Simulation summary

Within vdW-DF-cx, an ultrathin sheet of Bi2MnTe4 (bilayer, parallel stacking, Te over Te) is found to have a largest spin moment on one atom of 4.285 μB.